compound, system, theory, remark, position of the vertical +1 → 0 level above the top of the valence band of InP [eV], energy gained by relaxing the defect in charge state 0 from the geometry of charge state +1 [eV], mass-weighted displacement ΔQ between charge states +1 and 0 [amu^½ Å]
single O vacancy near where Al2O3 meets the In-terminated (001) face of InP, "3.5 Å into the amorphous Al2O3 from interface 1, the upper cation-terminated (001) face of InP against Al2O3, at a site bonded to 3 Al", HSE06 hybrid DFT, one site in one model; a metastable level; this method missed its lab check, 1.93, 1.14, 3.8